In3Al2As2P3 (Imm2) was studied in r2SCAN meta-GGA, where its mass density equals 4.343 g/cm^3, its mean NN distance equals 2.492 Å, its a-axis length equals 4.100 Å, its b-axis lattice constant equals 4.110 Å, its c equals 29.09 Å and its P-site bond length averaged over the 4 nearest neighbours equals 2.483 Å.
N3SO2F (Cc) was studied in r2SCAN+D3(BJ), where its mass density equals 2.129 g/cm^3, its mean NN distance equals 1.327 Å, its β (conventional cell) equals 121.1 °, its minimum first-shell distance around O equals 1.414 Å and its first-shell O bond distance (max.) equals 1.418 Å.
Within DFT (PBEsol), ordered CdSnS1.5Se0.5 (Cm) is found to have a mass density of 5.567 g/cm^3, a mean NN distance of 2.571 Å, an a-axis length of 15.16 Å, a b-axis lattice constant of 3.982 Å, a c of 6.358 Å and a β (conventional cell) of 97.79 °.
KGaGeSeS3 (P1) was studied in r2SCAN meta-GGA, where its mass density equals 3.053 g/cm^3, its mean NN distance equals 2.383 Å, its a-axis length equals 6.326 Å, its b-axis lattice constant equals 6.376 Å, its c equals 6.450 Å and its K-site bond length averaged over the 4 nearest neighbours equals 3.087 Å.
Within DFT (PBEsol), B3AlN2As2 (Cm) is found to have a mass density of 4.523 g/cm^3, a mean NN distance of 1.728 Å, an a-axis length of 11.56 Å, a b-axis lattice constant of 3.116 Å, a c of 5.404 Å and a β (conventional cell) of 116.5 °.
Within r2SCAN meta-GGA, InAl3N3Sb (P3m1) is found to have a mass density of 4.655 g/cm^3, a mean NN distance of 2.023 Å, an a-axis length of 3.201 Å, a c of 14.45 Å and a Sb-site bond length averaged over the 4 nearest neighbours of 3.083 Å.
Within DFT (PBEsol), Fe2CoGe (P4/mmm) is found to have a mass density of 8.931 g/cm^3, a mean NN distance of 2.460 Å, an average distance between Fe and its 12 nearest neighbours of 2.522 Å and an average distance between Co and its 12 nearest neighbours of 2.522 Å.
Within r2SCAN meta-GGA, Hg3SbS4 (P-43m) is found to have a mass density of 6.248 g/cm^3, a mean NN distance of 2.633 Å, an a-axis length of 6.095 Å and a Hg-site bond length averaged over the 4 nearest neighbours of 2.628 Å.
Within r2SCAN+rVV10, SnMgSe2 (P63mc) is found to have a mass density of 4.439 g/cm^3, a mean NN distance of 2.632 Å, an a-axis length of 4.115 Å, a c of 15.36 Å and a Mg-site bond length averaged over the 4 nearest neighbours of 2.564 Å.
CmCo2 (Fd-3m) was studied in DFT (PBEsol) (remark: not the ground state), where its mass density equals 14.08 g/cm^3, its mean NN distance equals 2.621 Å, its a-axis length equals 7.009 Å and its Co-site bond length averaged over the 6 nearest neighbours equals 2.478 Å.
CdAc2O4 (I4/mmm) was studied in r2SCAN meta-GGA (remark: doubtful), where its mass density equals 8.911 g/cm^3.
Sr2HfO4 (Pbam) was studied in r2SCAN meta-GGA, where its mass density equals 6.677 g/cm^3, its mean NN distance equals 2.209 Å, its a-axis length equals 6.047 Å, its b-axis lattice constant equals 10.25 Å, its c equals 3.352 Å and its average distance from the O site to its first coordination shell equals 2.129 Å.
scheelite lutetium niobate was studied in HSE06 hybrid DFT, where its mass density equals 7.662 g/cm^3, its mean NN distance equals 1.936 Å, its a-axis length equals 5.145 Å, its c equals 10.87 Å and its Lu-site bond length averaged over the 8 nearest neighbours equals 2.327 Å.
Within r2SCAN meta-GGA, MgZn2Te3 (Pmn21) is found to have a mass density of 4.923 g/cm^3, a mean NN distance of 2.670 Å, an a-axis length of 4.397 Å, a b-axis lattice constant of 13.29 Å, a c of 6.208 Å and a Te-site bond length averaged over the 4 nearest neighbours of 2.700 Å.
Within r2SCAN meta-GGA, ordered Ba0.5Ca2.5SrTa2O9 (P-6) is found to have a mass density of 5.616 g/cm^3, a mean NN distance of 2.074 Å, an a-axis length of 5.730 Å, a c of 15.85 Å, an average distance between Ba and its 6 nearest neighbours of 2.803 Å and an average distance between Ca and its 6 nearest neighbours of 2.433 Å.
HfGe (P63/mmc) (initial structure: NiAs type) was studied in r2SCAN meta-GGA, where its mass density equals 10.03 g/cm^3, its mean NN distance equals 2.751 Å, its a-axis length equals 3.813 Å, its c equals 6.600 Å and its minimum distance from Hf to any other atom equals 2.751 Å.